Calculated properties

* CaZrPt$_2$ in P4/mmm, #123: r²SCAN ΔE$_f$ -1.06 eV/atom